Calculated properties

r2SCAN+rVV10 run on Cd7S6Cl2 in P-4m2 finished: shear modulus = 11 GPa, Young's modulus = 30 GPa
r²SCAN run on scandium carbonate in R32 finished: shear modulus = 26 GPa, Young's modulus = 64 GPa